| Compound | System | Functional | Remark | Segregation energy from a substitutional site in bulk Ir (negative if bound) (most stable site) [eV] |
|---|---|---|---|---|
| F at the Σ7 (321)[-111] symmetric tilt grain boundary in fcc Ir | one solute atom per 0.83 nm² | GGA-PBEsol | the same calculation in r2SCAN missed its lab check | -1.64 |
| Cu at the coincidence interface of Ir(111) with N-terminated TiN(111) | one solute atom per 1.02 nm², matched at 16:13 surface cells, rotated by 13.9°, TiN strained by 0.8% and 0.8% | RPBE | not checked against measurements; an idealized interface, with no sites tried inside the TiN | -0.75 |